When Bi2Na3Se6V (C2/m) is calculated with r²SCAN+rVV10, the mean Bader atomic volume of sodium is 9.7 Å³, the mean Bader atomic volume of bismuth is 23.0 Å³, the mean Bader atomic volume of vanadium is 11.4 Å³ and the mean Bader atomic volume of selenium is 34.7 Å³.